At the r2SCAN+U shifted to the HSE06 gap level, Na2FeSnO4 (P2/m, #10) shows a computed blueshift of the absorption onset from the bandgap of 0.43 eV, an E_onset (direct absorption, α = 10/μm) of 4.55 eV, a linear absorption coefficient (direct transitions, 589 nm) of 0.92 per μm and an ideal solar conversion efficiency of a 0.5 micron thick PV cell without phonon-assisted absorption of 15.6 %.
According to r2SCAN shifted to the HSE06 gap, ordered Hf0.5Zr0.5IrSb (Pm, #6) has a computed blueshift of the absorption onset from the bandgap of 0.04 eV, an E_onset (direct absorption, α = 10/μm) of 2.72 eV, a linear absorption coefficient (direct transitions, 589 nm) of 1.4 per μm and an ideal solar conversion efficiency of a 0.5 micron thick PV cell without phonon-assisted absorption of 20.5 %.
At the r2SCAN+rVV10 shifted to the HSE06 gap level, CsHgAuSe2 (Cmme, #67) shows a computed blueshift of the absorption onset from the bandgap of 0.31 eV, an E_onset (direct absorption, α = 10/μm) of 2.83 eV, a linear absorption coefficient (direct transitions, 589 nm) of 0.00 per μm and an ideal solar conversion efficiency of a 0.5 micron thick PV cell without phonon-assisted absorption of 12.8 %.
According to r2SCAN+rVV10 shifted to the HSE06 gap, Ac4N2Te2Se (C2/m, #12) has a computed blueshift of the absorption onset from the bandgap of 0.42 eV, an E_onset (direct absorption, α = 10/μm) of 3.31 eV, a linear absorption coefficient (direct transitions, 589 nm) of 3.8 per μm and an ideal solar conversion efficiency of a 0.5 micron thick PV cell without phonon-assisted absorption of 18.1 %.
According to r2SCAN shifted to the HSE06 gap, MgCd2O3 (Cc) has a computed blueshift of the absorption onset from the bandgap of 0.04 eV, an E_onset (direct absorption, α = 10/μm) of 2.71 eV, a linear absorption coefficient (direct transitions, 589 nm) of 2.0 per μm and an ideal solar conversion efficiency of a 0.5 micron thick PV cell without phonon-assisted absorption of 21.4 %.
According to r2SCAN shifted to the HSE06 gap, Li3YBi2Se6 (C2/m, #12) has a computed blueshift of the absorption onset from the bandgap of 0.45 eV, an E_onset (direct absorption, α = 10/μm) of 2.86 eV, a linear absorption coefficient (direct transitions, 589 nm) of 0.00 per μm and an ideal solar conversion efficiency of a 0.5 micron thick PV cell without phonon-assisted absorption of 7.6 %.
At the r2SCAN+rVV10 shifted to the HSE06 gap level, Li2Sr3Mg2Bi4 (P-3m1, #164) shows a computed blueshift of the absorption onset from the bandgap of 0.10 eV, an E_onset (direct absorption, α = 10/μm) of 2.14 eV, a linear absorption coefficient (direct transitions, 589 nm) of 8.1 per μm and an ideal solar conversion efficiency of a 0.5 micron thick PV cell without phonon-assisted absorption of 29.4 %.
According to r2SCAN+rVV10 shifted to the HSE06 gap, ordered Cs0.5Rb1.5AgBi (Pm, #6) has a computed blueshift of the absorption onset from the bandgap of 0.50 eV, an E_onset (direct absorption, α = 10/μm) of 2.17 eV, a linear absorption coefficient (direct transitions, 589 nm) of 7.3 per μm and an ideal solar conversion efficiency of a 0.5 micron thick PV cell without phonon-assisted absorption of 18.7 %.
At the r2SCAN+rVV10 shifted to the HSE06 gap level, Mg3HgSe4 (Pmn21) shows a computed blueshift of the absorption onset from the bandgap of 0.04 eV, an E_onset (direct absorption, α = 10/μm) of 3.40 eV, a linear absorption coefficient (direct transitions, 589 nm) of 0.00 per μm and an ideal solar conversion efficiency of a 0.5 micron thick PV cell without phonon-assisted absorption of 10.3 %.
According to r2SCAN+rVV10 shifted to the HSE06 gap, Ba2PdPH (P21/m) has a computed blueshift of the absorption onset from the bandgap of 0.37 eV, an E_onset (direct absorption, α = 10/μm) of 1.79 eV, a linear absorption coefficient (direct transitions, 589 nm) of 24 per μm and an ideal solar conversion efficiency of a 0.5 micron thick PV cell without phonon-assisted absorption of 18.2 %.
At the r2SCAN shifted to the HSE06 gap level, Li2MnS3 (C2/m, #12) shows a computed blueshift of the absorption onset from the bandgap of 0.40 eV, an E_onset (direct absorption, α = 10/μm) of 1.61 eV, a linear absorption coefficient (direct transitions, 589 nm) of 35 per μm and an ideal solar conversion efficiency of a 0.5 micron thick PV cell without phonon-assisted absorption of 21.4 %.
At the r2SCAN+rVV10 shifted to the HSE06 gap level, C32H28Cl2CuN4O2 (P-1, #2) shows a computed blueshift of the absorption onset from the bandgap of 0.45 eV, an E_onset (direct absorption, α = 10/μm) of 3.41 eV, a linear absorption coefficient (direct transitions, 589 nm) of 0.00 per μm and an ideal solar conversion efficiency of a 0.5 micron thick PV cell without phonon-assisted absorption of 6.2 %.